First-principles data

crystal & symmetry & case & functional & remark & result \\
\hline
BaSrLa$_{2}$Se$_{6}$ (barium strontium lanthanum selenide) & Cm & - & HSE06 & - & calculated band-gap energy 3.1 eV \\
Ta-Ir-Cu compound TaIr$_{2}$Cu & I4/mmm & - & PBEsol & - & min. optical phonon freq. at Γ (imag. as negative) 136.8 cm^-1; 300 K lattice-scattering resistivity in the basal plane 16.55 μΩ·cm; ρ$_{c}$ (phonon-limited, 300 K) 7.214 μΩ·cm; electron-phonon coupling strength λ 0.323; electronic mean free path ℓ at 300 K 8.253 nm \\
NdNiSi$_{3}$ (neodymium nickel silicide) & I4mm & - & r²SCAN & - & E$_{form}$ -0.6 eV atom⁻¹ \\
Ti-Co compound Ti$_{3}$Co & Immm & +4.5% [100]/[001] shear strain & PBEsol & - & min. optical phonon freq. at Γ (imag. as negative) 143.4 cm^-1 \\
Ni2GeO4 & Fd-3m & at 16 GPa & HSE12s & - & calculated band-gap energy 4.9 eV \\
Ta-Ir-Rh-Zn compound TaIrRhZn & I$\bar{4}$m2 & - & LDA & - & atomic volume 14 Å3/atom \\
Cd3SnSeTe3 & R3m & on the lattice of Cd3ZnSeTe3 & HSE06 & - & calculated smallest direct gap 1.404 eV \\
LiInSe2 & R-3m & - & PBEsol & - & min. optical phonon freq. at Γ (imag. as negative) 79.87 cm^-1 \\
ordered BaSe$_{0.25}$Te$_{0.75}$ & Cmmm & (001) in-plane biaxial strain of +1.6% & r²SCAN & - & lattice parameter a 10.01 angstrom; unit-cell parameter b 14.15 angstrom; lattice parameter c 4.864 angstrom; ρ 4.875 g/cm³; mean NN distance 3.468 angstrom; shortest Te–neighbor distance in the first coordination shell 3.490 angstrom \\
PdGa$_{2}$S$_{4}$ (palladium gallium sulfide) & C2/m & cell parameters taken from FeGa$_{2}$S$_{4}$ & HSE06 & - & near-Fermi-level density of states (DOS, window half-width ≈ 0.2 eV) 0.380 states/eV per atom \\
As3 Ga2 In4 Sb3 & P3m1 & -0.5% strain applied along the [1$\bar{1}$00] axis & PBEsol & - & total energy per atom referenced to zero strain 0.150 meV/atom; σ$_{uniaxial}$ (tensile > 0) -0.326 GPa \\
Ca$_{2}$SrO$_{3}$ (calcium strontium oxide) & P$\bar{3}$m1 & - & PET-OMAD-S (machine-learned potential) & without LO-TO splitting & maximum zone-center phonon frequency (no LO-TO splitting) 498 cm^-1 \\